Simulation summary

Crystal & System & Functional & Remark & E_B(Zr 3d5/2) (adsorbate-free surface E_vac = 0, calibrated to one experimental line) [eV] \\
\hline
clean m-ZrO2(001) & surface Zr atom (bonded to 6 O, and to O of the adsorbate; 1.1 Å below the adsorbate-free surface's top heavy atom) beside reacted acetylacetone (enol) (split into C5H7O2 (on Zr) and H (on O)), surface coverage 0.93 nm⁻² & PBEsol ΔSCF on r2SCAN+rVV10 geometries & its lab check passed, but had no case like this; the surface is metastable, as it has a lower form; its calibration, in a metal, may not carry over; other products may be lower; less sure for a transition metal in a compound & 186.85 \\